| Formula | Space group | System | Theory | Remark | Result |
|---|---|---|---|---|---|
| amorphous mixed oxide of indium, gallium and zinc in the atomic proportions 1:4:1 | - | O atom (bonded to 2 Ga and 1 Zn; 3.52 Å from the defect) at interstitial H (charge +1; as a hydroxyl; nearest metals Ga at 2.5 Å, Ga at 2.5 Å, Ga at 2.7 Å, Ga at 2.7 Å and Ga at 2.8 Å) | r2SCAN | such values missed their lab check; a learned potential made the glass | NQCC C_Q for ¹⁷O 5.61 MHz; electric field gradient asymmetry parameter 0.35 |
| niobium digermanide | P6₂22 | r2SCAN-relaxed structure | PBEsol + Boltzmann transport with a constant relaxation time | the same calculation in r2SCAN missed its lab check on Hall coefficients for a constant mean free path | ordinary RH (B ∥ a, B → 0, 295 K) 1.86 ×10⁻¹⁰ m³/C; low-field ordinary RH (295 K, H ∥ c) -0.231 ×10⁻¹⁰ m³/C; direction-averaged ordinary low-field Hall coefficient RH at 295 K (negative for electrons) 1.17 ×10⁻¹⁰ m³/C |
| oxygen interstitial (O_i) in low-density amorphous InGaZnO₄, density 5.53 g/cc | - | at a site where it rests at charge 0 as a peroxide ion, with O bonded to Zn at 2.06 Å, Ga at 2.23 Å, In at 2.43 Å, and O bonded to Zn at 2.03 Å, In at 2.19 Å, Fermi level at the conduction band minimum, against ½O2 | r2SCAN | a learned potential made the glass; not checked against measurements, and a related check on crystals missed; one site in one model | E^f (q = 0) 0.65 eV; E^f (q = -2) -0.83 eV |
| reaction Ru(Me-amd)2(CO)* → Ru(Me-amd)2* + CO* on Ru(0001) | - | Me-amd: N,N'-dimethylacetamidinate | rev-vdW-DF2 | this method puts whole depositions too far uphill | ΔE of reaction with adsorbates at infinite separation -0.16 eV |
| HfMoGe | Pnma | r2SCAN structure, axes b < a < c | r²SCAN with spin–orbit coupling + Boltzmann transport with a constant relaxation time | the same calculation in r2SCAN missed its lab check on Hall coefficients for a constant mean free path; a component's sign depends on the scattering that is assumed | ordinary RH (B ∥ a, B → 0, 295 K) -2.06 ×10⁻¹⁰ m³/C; ordinary Hall coefficient R0 at 295 K in a weak field parallel to b (negative for electron-like carriers) -8.96 ×10⁻¹⁰ m³/C; low-field ordinary RH (295 K, H ∥ c) 1.22 ×10⁻¹⁰ m³/C; direction-averaged ordinary low-field Hall coefficient RH at 295 K (negative for electrons) -3.27 ×10⁻¹⁰ m³/C |
| amorphous SiO2 with 4.1 OH per nm² | - | C atom (in C8H20HfO4; bonded to 3 H and C; C-C 1.52 Å; one of 3 alike) of reacted Hf(OEt)4 (split into C6H15HfO3 (on O) and C2H5O (on Si)), coverage 0.34 per nm² | PBEsol ΔSCF on r²SCAN+rVV10 geometries | its lab check passed, but had no case like this; one small patch, and a learned potential made the glass; the surface is metastable, as it has a lower form; other products may be lower | C 1s binding energy (referenced to the vacuum level of the adsorbate-free surface, calibrated to one measured line) 289.67 eV |
| pre-reaction complex of the gas-phase ligand exchange RuF₅ + Si₂H₆ → RuHF₄ + SiH₃SiH₂F | - | quartet electronic state | ωB97M-V//ωB97X-D3(BJ) | not checked against measurements | H_rel (298 K, separated reactants as zero) -82.1 kJ/mol |
| the reaction N(CH3)2* + NH3* → HN(CH3)2* + NH2* on Mo(111) | - | - | harmonic transition-state theory on RPBE//rev-vdW-DF2 | - | log10 of the site-normalized forward rate constant in s⁻¹ at unit coverages, 200 °C 7.9; log10 of the site-normalized forward rate constant in s⁻¹ at unit coverages, 300 °C 8.7; log10 of the site-normalized forward rate constant in s⁻¹ at unit coverages, 400 °C 9.2; log10 kb (s⁻¹ per site, unit coverages) at 300 °C 6.8 |
| AgIn₃Zr₅ | P6₃/mcm | r2SCAN-relaxed structure | r²SCAN + Boltzmann transport with a constant relaxation time | this method missed its lab check on Hall coefficients for a constant mean free path; a component's sign depends on the scattering that is assumed; so anisotropic that a polycrystal's value can lie far from the mean | ordinary RH (B ∥ a, B → 0, 295 K) -1.92 ×10⁻¹⁰ m³/C; low-field ordinary RH (295 K, H ∥ c) 12.3 ×10⁻¹⁰ m³/C; direction-averaged ordinary low-field Hall coefficient RH at 295 K (negative for electrons) 2.82 ×10⁻¹⁰ m³/C |
| gas-phase reaction SiF(NMe2)3 → Si(NMe2)3 + F | - | - | r²SCAN-D4//PBE0-D3(BJ) | - | bond dissociation enthalpy (BDE) at 298 K 660.7 kJ/mol |
| beta-silicon nitride | - | sulfur incorporated on the nitrogen sublattice, N site with 3 Si ligands, mean bond length 1.73 Å, net spin moment 0 μB when the charge is +1 and 1 μB when it is 0 | HSE06 | one charge is never the lowest (negative U); one vibration describes it poorly; from an extrapolated curve; such values missed their lab check | electron–phonon coupling strength (Huang–Rhys factor) in charge state 0, from the geometry of charge state +1 56 |
| the gas-phase dissociation GeMeCl⁻ → GeCl + CH3⁻ | - | - | ωB97M-V//ωB97X-D3(BJ) | not checked against measurements | 0 K dissociation energy 3.63 eV |
| wurtzite Al₀.₆₇Sc₀.₃₃N containing 16.7 at.% gallium relative to total cations | - | (0001) film, -3% epitaxial strain, one Al₂₄Sc₁₆Ga₈N₄₈ SQS supercell, single-domain state | r2SCAN | not checked against measurements | stress-form piezoelectric constant (e33) 1.23 C m⁻²; stress-form piezoelectric constant (e31) -0.74 C m⁻²; stress-form piezoelectric constant (e15) -0.47 C m⁻²; e31,f -1.30 C m⁻² |
| gas-phase reaction e + IrOBr₃ → IrOBr₂ + Br⁺ + 2e | - | - | B2GP-PLYP-D3(BJ)//ωB97X-D3(BJ) | not checked against measurements | minimum energy thermochemically required for the reaction at 0 K 13.61 eV |
| zinc-blende Ge₀.₅Si₀.₅ | - | iridium incorporated on the silicon sublattice | HSE06 | spin-orbit coupling matters here, and is left out; less sure for a partly filled d or f shell | E(+/0) - E_VBM 0.42 eV; E_CBM - E(+/0) 0.67 eV; E(0/-) - E_VBM 0.82 eV; E_CBM - E(0/-) 0.27 eV |
| the gas-phase ion-pair formation e⁻ + Et2S → CH3CH2SCH2⁺ + CH3⁻ + e⁻ | - | parent molecule: diethyl sulfide | PBE0-D3(BJ)//ωB97X-D3(BJ) | not checked against measurements | minimum energy thermochemically required for the reaction at 0 K 10.35 eV |
| t-phase (P42/nmc) HfO₂ with Si dopants on 12.5% of cation sites filling adjacent cation planes in turn, planes normal to b in the polar phase | - | fully relaxed Hf₂₈Si₄O₆₄ supercell | r²SCAN+rVV10 | not checked against measurements | average high-frequency dielectric constant ε∞ 4.62 |
| a-In-Ga-O (cation ratio In:Ga = 3:1) | - | O atom (bonded to 3 In; to 4 In without the defect; 2.87 Å from the defect) at interstitial H (charge -1; as a hydroxyl; nearest metals In at 2.6 Å, In at 2.7 Å, In at 2.8 Å, In at 2.9 Å and In at 3.1 Å) | HSE06 on r²SCAN geometries | such values missed their lab check; a learned potential made the glass; it may ionize in a larger cell; metals trap two of the electrons, and in HSE06 such forms are almost never as stable as charge +1 | NQCC C_Q for ¹⁷O 5.05 MHz |
| gas-phase dissociative ionization e⁻ + SnEt → Sn⁺ + C2H5 + 2 e⁻ | - | - | PBE0-D3(BJ)//ωB97X-D3(BJ) | not checked against measurements | minimum energy thermochemically required for the reaction at 0 K 9.15 eV |
| gas-phase reaction WBr4 + H2 → WHBr3 + HBr | - | - | PBE0-D3(BJ) | not checked against measurements | molar enthalpy of reaction, Δ_rH_m, at 298 K 108.0 kJ/mol; entropy change of the reaction at 298 K and 1 bar 45 J/(mol K) |
| the gas-phase reaction TeH(NEt2) → TeH(NHEt) + C2H4 | - | - | ωB97M-V//PBE0-D3(BJ) | not checked against measurements | molar enthalpy of reaction, Δ_rH_m, at 298 K 76.5 kJ/mol; Gibbs free energy of reaction at 298 K and 1 bar 27 kJ/mol; Gibbs free energy of reaction at 500 K and 1 bar -7 kJ/mol; Gibbs free energy of reaction at 700 K and 1 bar -40 kJ/mol |
| aqueous-phase Si–C bond cleavage by H2O in Si(OH)₃-CH₂SiH₃ (SiC or SiCO cluster model) | - | 2 additional explicit water molecules, pure water, associative pathway, not the lowest one found | r²SCAN-D4/SMD//B3LYP-D4 | this method missed its lab check | maximum Gibbs energy rise from the reactants or any minimum to a later transition state at 25 °C 173.0 kJ/mol |
| electron-induced dipolar dissociation of gaseous PtF₅ into F⁻ and PtF₄⁺ | - | - | ωB97M-V//ωB97X-D3(BJ) | not checked against measurements | minimum energy thermochemically required for the reaction at 0 K 10.71 eV |
| amorphous In-Zn oxide (In:Zn = 5:1) | - | O atom (bonded to 3 In and 1 Zn; 2.82 Å from the defect) at an O vacancy holding one H (charge +1; as H on metal; the missing O was bonded to 3 In; nearest metals In at 2.1 Å, In at 2.3 Å, In at 2.5 Å, In at 3.1 Å and In at 3.2 Å) | HSE06 on r²SCAN geometries | such values missed their lab check; a learned potential made the glass; the sign means little, as η is near 1 | NQCC C_Q for ¹⁷O -2.51 MHz |
| the gas-phase ion-pair formation e⁻ + Sn(OMe) → Sn⁺ + OCH3⁻ + e⁻ | - | - | r²SCAN-D4//ωB97X-D3(BJ) | not checked against measurements | minimum energy thermochemically required for the reaction at 0 K 8.91 eV |
| amorphous mixed oxide of indium, gallium and zinc in the atomic proportions 4:1:1 | - | O atom (bonded to 3 In and 1 Zn; 3.77 Å from the defect) at an O vacancy (charge 0; the missing O was bonded to 2 In, 1 Ga and 1 Zn; nearest metals Ga at 1.3 Å, In at 2.0 Å, In at 2.4 Å, Zn at 2.5 Å and In at 3.5 Å) | LAK on r²SCAN geometries | such values missed their lab check; a learned potential made the glass | NQCC C_Q for ¹⁷O 2.87 MHz |
| gaseous Hf(NEtMe)4 | - | name: tetrakis(ethylmethylamido)hafnium (TEMAH) | ωB97X-D3(BJ) | - | zero-point energy correction 12.031 eV |
| AlMe2Cl adsorbed on GaN(10-10), with one NH2 on each top Ga and one H on each top N | - | associative (non-dissociative) adsorption at 1.01 nm⁻² | rev-vdW-DF2//r²SCAN+rVV10 | not checked against measurements | adsorption energy with respect to 1/2 (AlMe2Cl)2(g) -1.09 eV |
| freestanding (001)-oriented film of θ-phase Al₂O₃ (C2/m, 6 cation layers thick) | - | planes indexed in a 11.8 × 2.9 × 5.6 Å lattice, (2×1) surface mesh, loading of 1 H₂O/34 Å² on each face | PBEsol on r²SCAN+rVV10 geometries | not checked against measurements; sensitive to the arrangement of H | abs. face-to-face vacuum-level offset 0.00 eV |
| anatase titanium dioxide | I4₁/amd | arsenic incorporated on the titanium sublattice | HSE06 | this charge state isn't settled | shortest As–O bond length, q = +1 1.82 angstrom; displacement of As from the lattice site in charge state +1 0.01 angstrom; shortest As–O bond length, q = -1 2.02 angstrom; displacement of As from the lattice site in charge state -1 0.00 angstrom |
| amorphous In-Zn oxide (In:Zn = 2:1) | - | O atom (bonded to 2 In and 2 Zn; 2.75 Å from the defect) at an O vacancy holding one H (charge +1; as H on metal; the missing O was bonded to 3 In and 1 Zn; nearest metals Zn at 2.2 Å, In at 2.2 Å, In at 2.3 Å, In at 2.3 Å and Zn at 3.4 Å) | r2SCAN | not checked against measurements; a learned potential made the glass; without the cell's charged background, about 0.2 eV higher per unit of positive charge; with the core hole its sign may differ | initial-state oxygen 1s core-electron binding energy minus its mean value in the film without defects 0.45 eV; O 1s BE shift (initial state only, same atom, defective minus pristine) 0.13 eV |
| (110)-oriented silicon in which every top surface atom carries one H atom | - | etch step (*Si)SiF3 + H2O(g) → *SiH + SiF3(OH)(g) (H2O breaking the last Si-Si back bond; once the site has reacted with 2 HF), cell area 1.25 nm² | r²SCAN+rVV10 | this method missed its lab check on barriers; may include the relief of strain in an etched pit | reverse activation energy relative to the adsorbed products 3.45 eV |